Computed values

DFT (LDA) gives GaAl3P2Bi2 (R3m) (+1.5% biaxial strain in the (0001) plane) a frequency of the lowest Γ-point optical mode (negative values denote imaginary frequencies) of 31.24 1/cm.
PET-MAD-S 1.6 (machine-learned potential) predicts that BiLiRhY (F-43m) has a frequency of the lowest Γ-point optical mode (negative values denote imaginary frequencies) of 101.4 1/cm.
MEAM (force field) gives omega-phase titanium ([0001] axis strained uniaxially by +1.5%) a frequency of the lowest Γ-point optical mode (negative values denote imaginary frequencies) of 77.12 1/cm.
DFT-r2SCAN gives AsBaBrMg (P4/nmm) (+2% biaxial (110) strain at constant perpendicular cell length) a frequency of the lowest Γ-point optical mode (negative values denote imaginary frequencies) of 31.21 1/cm, an average high-frequency dielectric constant of 6.194 and a polarization-averaged long-wavelength refractive index of 2.489.
DFT-PBEsol predicts that OSc2Zr (P63/mmc) has a frequency of the lowest Γ-point optical mode (negative values denote imaginary frequencies) of 45.36 1/cm, a phonon-limited basal-plane resistivity at room temperature of 70.17 μΩ-cm, a phonon contribution to the c-axis resistivity at room temperature of 76.75 μΩ-cm, an EPC constant λ of 0.535 and an electron MFP at room temperature of 2.928 nm.
DFT-r2SCAN gives MgCN2 (Pnma) (at 1.5 GPa) a frequency of the lowest Γ-point optical mode (negative values denote imaginary frequencies) of 114.6 1/cm, an isotropic average of the lattice thermal conductivity tensor at room temperature of 15.66 W/(m·K) and a mean κ_lat of the monoisotopic crystal at room temperature of 16.22 W/(m·K).
DFT-PBEsol predicts that Cd5SeTe4 (R3m) (-3% biaxial (0001) strain at constant perpendicular cell length) has a frequency of the lowest Γ-point optical mode (negative values denote imaginary frequencies) of 18.18 1/cm.
DFT (LDA) predicts that tetragonal barium peroxide has a frequency of the lowest Γ-point optical mode (negative values denote imaginary frequencies) of 183.4 1/cm, an average high-frequency dielectric constant of 3.711, a polarization-averaged long-wavelength refractive index of 1.926 and a refractive index difference n_e − n_o of 0.081. In experiments on it, the refractive index is 1.775 (at 589 nm, middle principal value).
MACE-MPA-0 (machine-learned potential) predicts that CaO8TeZr2 (Cmmm) has a frequency of the lowest Γ-point optical mode (negative values denote imaginary frequencies) of 93.35 1/cm.
DFT-PBEsol predicts that As2AuCs4Cu (C2/m) ([100] axis strained uniaxially by +1.5%) has a frequency of the lowest Γ-point optical mode (negative values denote imaginary frequencies) of 35.60 1/cm.
MACE-MPA-0 (machine-learned potential) gives CuGaAl (I4mm) a frequency of the lowest Γ-point optical mode (negative values denote imaginary frequencies) of 77.93 1/cm.
HISS gives C2NNbW2 (Amm2) a frequency of the lowest Γ-point optical mode (negative values denote imaginary frequencies) of 208.8 1/cm.
PET-MAD-S 1.6 (machine-learned potential) gives Ru5Si4Ta (P4/mmm) a frequency of the lowest Γ-point optical mode (negative values denote imaginary frequencies) of 55.28 1/cm.
DFT-r2SCAN gives Al5C3N (P63mc) ((0001) biaxial strain, ε = -2%) a frequency of the lowest Γ-point optical mode (negative values denote imaginary frequencies) of 84.08 1/cm, an average high-frequency dielectric constant of 6.376 and a polarization-averaged long-wavelength refractive index of 2.525.
DFT-HSE06 gives Rh3V (Pm-3m) ([001] axis strained uniaxially by +2.4%) a frequency of the lowest Γ-point optical mode (negative values denote imaginary frequencies) of 92.04 1/cm.
DFT-HSE06 predicts that CuGaMg4 (I422) has a frequency of the lowest Γ-point optical mode (negative values denote imaginary frequencies) of 114.3 1/cm.
DFT-r2SCAN gives Cd4Se5Zn (I-4m2) a frequency of the lowest Γ-point optical mode (negative values denote imaginary frequencies) of 34.70 1/cm, an isotropic average of the lattice thermal conductivity tensor at room temperature of 5.178 W/(m·K), a κ_L perpendicular to c at room temperature of 5.614 W/(m·K) and a mean κ_lat of the monoisotopic crystal at room temperature of 5.267 W/(m·K).
DFT-HSE06 gives Hf2N2Se (P63/mmc) a frequency of the lowest Γ-point optical mode (negative values denote imaginary frequencies) of 51.80 1/cm.
DFT-PBEsol predicts that As4Ga5Sb (I-4) has a frequency of the lowest Γ-point optical mode (negative values denote imaginary frequencies) of 78.00 1/cm.
SevenNet-0 (machine-learned potential) gives Ca3OsSc2 (P4/mmm) a frequency of the lowest Γ-point optical mode (negative values denote imaginary frequencies) of 20.62 1/cm.
DFT-PBEsol gives Ti5Ru (P4/mmm) a frequency of the lowest Γ-point optical mode (negative values denote imaginary frequencies) of 108.1 1/cm, a phonon-limited basal-plane resistivity at room temperature of 48.42 μΩ-cm, a phonon contribution to the c-axis resistivity at room temperature of 117.7 μΩ-cm, an EPC constant λ of 1.227 and an electron MFP at room temperature of 1.602 nm.
DFT-r2SCAN gives Ba2FN2 (C2/c) (+2% biaxial (001) strain at constant perpendicular cell length) a frequency of the lowest Γ-point optical mode (negative values denote imaginary frequencies) of 55.60 1/cm.
PET-OMAD-S (machine-learned potential) predicts that ScSn (Cmcm) has a frequency of the lowest Γ-point optical mode (negative values denote imaginary frequencies) of 72.90 1/cm.
DFT-PBEsol gives AlIn2N5Sc2 (Imm2) a frequency of the lowest Γ-point optical mode (negative values denote imaginary frequencies) of -135.6 1/cm, an average high-frequency dielectric constant of 8.759 and a polarization-averaged long-wavelength refractive index of 2.959.